DFT results

When TiCl2 (R3m) is calculated with r²SCAN+rVV10, the electron effective mass is 1.21 electron masses. When the tin lanthanum lead oxide SnLa2PbO6 (R3, rhombohedral) is calculated with DFT-r2SCAN, the electron effective mass is 1.67 electron masses. We ran r²SCAN+rVV10 on the ruthenium osmium phosphide Ru2OsP12 (P1, triclinic) and found that its electron effective mass is 0.48 electron masses. We ran r²SCAN+D3(BJ) on Ca4AlGa3As4O4 (Cm, monoclinic) and found that its electron effective mass is 0.31 electron masses. When the cesium gold phosphide Cs5AuP2 (R-3m, rhombohedral) is calculated with DFT-PBEsol, the electron effective mass is 0.40 electron masses. When the lithium barium thorium sulfide Li2Ba2ThS5 (C2/m, monoclinic) is calculated with DFT-PBEsol, the electron effective mass is 0.54 electron masses. We ran DFT-PBEsol on the cesium rubidium technetium oxide Cs2RbTcO4 (I-42m, tetragonal) and found that its electron effective mass is 1.35 electron masses. We ran DFT-r2SCAN on intermetallic RbNaTlBi (R3m, rhombohedral) and found that its electron effective mass is 0.30 electron masses. We ran r²SCAN+D4 on B4CO4 (I-4, tetragonal) and found that its electron effective mass is 0.54 electron masses. When the potassium cadmium zinc arsenide KCd2Zn2As3 (R-3m, rhombohedral) is calculated with DFT-r2SCAN (remark: doubtful: the gap is so narrow that the bands may be inverted), the electron effective mass is 0.04 electron masses. When the titanium tungsten oxide TiWO5 (Cm, monoclinic) is calculated with DFT-r2SCAN, the electron effective mass is 0.82 electron masses. When Mg3S2Te (Cm, monoclinic) is calculated with DFT-r2SCAN, the electron effective mass is 0.26 electron masses. When NaIn2I3 (Immm) is calculated with DFT (LDA), the electron effective mass is 0.33 electron masses. We ran PBEsol+D3(BJ) on Ag4Cl2IBr (I-4, tetragonal) (remark: doubtful: it relaxed to a cell whose proportions differ from the given one's by over 8%) and found that its electron effective mass is 0.22 electron masses. We ran SOGGA on Co8P8Te5Se3 (P1, triclinic) (remark: doubtful: the gap is so narrow that the bands may be inverted) and found that its electron effective mass is 1.48 electron masses. We ran rVV10 on Ag2Al2SSe3 (C2) and found that its electron effective mass is 0.14 electron masses.